Calculated properties

The (100) surface of alpha-cristobalite SiO2 in P41212 (10.2 Å film) was studied in Vashishta (force field), where its surface energy σ equals 0.30 J/m^2. In experiments on SiO2 (amorphous), the mean surface energy is 0.27 J/m² (surface enthalpy).